When AlNbO4 [P21/c] is calculated with DFT (PBEsol), the calculated band gap is 1.87 eV.
When Li2MgHgF6 [R3] is calculated with HSE06 hybrid DFT, the conduction-band effective mass is 0.63 mₑ.
When WPt2Cu [P4/mmm] is calculated with HSE06 hybrid DFT, the mean density of states in a window of roughly ±0.2 eV centred on EF is 0.290 states/eV per atom, the Fermi velocity averaged over the Fermi surface is 7.710 10⁵ m/s, the G_Hill is 116.5 GPa, the isotropic Young's modulus in the Voigt–Reuss–Hill (VRH) scheme is 300.2 GPa, the elastic modulus C11 is 445.8 GPa and the elastic modulus C12 is 108.6 GPa.
We ran MS2 on MgLaCuGa [F-43m] and found that its formation enthalpy is -0.32 eV per atom.
When ZnAt2 [P42/nmc] is calculated with r2SCAN+D4+SOC, the formation enthalpy is -0.36 eV per atom.
When NiBiIn4 [P4/mmm] is calculated with r2SCAN meta-GGA, the crystallographic density Dx is 7.936 g cm⁻³, the mean nearest-neighbour distance is 2.778 angstrom, the a-axis length is 4.445 angstrom, the cell length c is 7.700 angstrom and the Bi-site bond length averaged over the 8 nearest neighbours is 3.224 angstrom.
When LiS [P-1] is calculated with DFT (PBEsol) (remark: without LO-TO splitting), the maximum zone-center phonon frequency (no LO-TO splitting) is 433 cm^-1.
We ran optB88-vdW on ordered CaBr3.5Cl0.5 [P1] and found that its mean atomic volume is 30.6 Å³/atom.